Calculated properties

With r²SCAN, we obtain for SrF2 (Fm-3m) (fluorite-type structure, in tension along [111], other stresses relaxed) a volume change (at 15% tensile strain) of 7.2 %, a volume change (at 17.5% tensile strain) of 8.8 % and a volume change (at 20% tensile strain) of 10.4 %.

With r²SCAN, we obtain for a periodically ordered alloy containing 1 Bi_As per 8 As lattice sites in gallium arsenide (F-43m, cubic) (F-43m Ga8As7Bi cell, zero net charge, [111] tensile loading, transverse and shear stresses relaxed) a volume change (at 15% tensile strain) of 11.7 %, a volume change (at 16.2% tensile strain) of 12.9 % and a volume change (at 17.5% tensile strain) of 14.1 %.

With r²SCAN, we obtain for silicon (P6_3/mmc, hexagonal) (hexagonal-diamond structure, in shear on (10-10) along [-12-10], other stresses relaxed) a volume change (at 1.4% shear strain) of 0.0 %, a volume change (at 3.5% shear strain) of 0.0 %, a volume change (at 7% shear strain) of -0.1 %, a volume change (at 10.5% shear strain) of -0.2 %, a volume change (at 14% shear strain) of -0.5 % and a volume change (at 17.5% shear strain) of -0.9 %.

Calculations on AuSn (P6_3/mmc, hexagonal) (NiAs structure, sheared on the (0001) plane in the [1-100] direction, all other stresses zero) with r²SCAN yield a volume change (at 1.4% shear strain) of 0.0 %, a volume change (at 3.5% shear strain) of 0.1 %, a volume change (at 7% shear strain) of 0.3 %, a volume change (at 10.5% shear strain) of 0.7 %, a volume change (at 12.2% shear strain) of 1.0 % and a volume change (at 13% shear strain) of 1.1 %.

With r²SCAN, we obtain for indium arsenide (F-43m, cubic) ([11-2] shear on (111) at fixed hydrostatic p = 8 GPa, other σij relaxed, σ and ε taken with respect to the unsheared state at p) a volume change (at 21% shear strain) of -1.5 %, a volume change (at 24.5% shear strain) of -2.1 %, a volume change (at 26.2% shear strain) of -2.4 %, a volume change (at 28% shear strain) of -2.8 % and a volume change (at 31.5% shear strain) of -3.6 %.

Calculations on CuZn (Pm-3m) (in tension along [111], other stresses relaxed) with r²SCAN (remark: past the first instability in r2SCAN) yield a volume change (at 5% tensile strain) of 2.8 %, a volume change (at 7.5% tensile strain) of 4.2 %, a volume change (at 10% tensile strain) of 5.5 %, a volume change (at 12.5% tensile strain) of 6.9 %, a volume change (at 15% tensile strain) of 8.0 % and a volume change (at 17.5% tensile strain) of 9.2 %.

Calculations on a periodically ordered alloy containing 1 B_Al per 4 Al lattice sites in aluminum nitride (P6_3mc, hexagonal) (wurtzite structure, neutral Al3BN4 cell of symmetry Cm, B fills whole (0001) planes, in tension along [0001], other stresses relaxed) with r²SCAN (remark: the cell distorts with no load, and only one orientation of that was followed; B has broken a bond, so the cell is no longer wurtzite) yield a volume change (at 15% tensile strain) of 10.4 %, a volume change (at 17.5% tensile strain) of 12.6 %, a volume change (at 18.8% tensile strain) of 13.7 % and a volume change (at 20% tensile strain) of 15.0 %.

With r²SCAN, we obtain for zirconium nitride (Fm-3m, cubic) (under uniaxial tension along [111], all other stress components relaxed) (remark: past the first instability in r2SCAN) a volume change (at 35% tensile strain) of 23.9 %, a volume change (at 37.5% tensile strain) of 26.4 %, a volume change (at 40% tensile strain) of 28.8 %, a volume change (at 42.5% tensile strain) of 30.8 %, a volume change (at 45% tensile strain) of 33.0 % and a volume change (at 47.5% tensile strain) of 34.7 %.

With r²SCAN, we obtain for a periodically ordered alloy containing 1 Ir_W per 16 W lattice sites in tungsten (Im-3m, cubic) (W15Ir (Pm-3m), neutral cell, [100] uniaxial tension with lateral and shear stresses relaxed) a volume change (at 15% tensile strain) of 4.0 %.

Calculations on Sn (I41/amd) (white-tin-type structure, in tension along [001], other stresses relaxed) with r²SCAN yield a volume change (at 1% tensile strain) of 0.5 % and a volume change (at 2.5% tensile strain) of 1.2 %.

With r²SCAN, we obtain for zirconium carbide (Fm-3m, cubic) (under uniaxial tension along [100], all other stress components relaxed) (remark: past the first instability in r2SCAN) a volume change (at 10% tensile strain) of 6.7 %, a volume change (at 12.5% tensile strain) of 8.5 %, a volume change (at 15% tensile strain) of 10.3 %, a volume change (at 17.5% tensile strain) of 12.2 %, a volume change (at 20% tensile strain) of 14.2 % and a volume change (at 22.5% tensile strain) of 16.2 %.

Calculations on GaN (F-43m) (in tension along [111], other stresses relaxed) with r²SCAN yield a volume change (at 1% tensile strain) of 0.7 %, a volume change (at 2.5% tensile strain) of 1.7 %, a volume change (at 5% tensile strain) of 3.4 %, a volume change (at 7.5% tensile strain) of 5.4 %, a volume change (at 10% tensile strain) of 7.4 % and a volume change (at 12.5% tensile strain) of 9.7 %.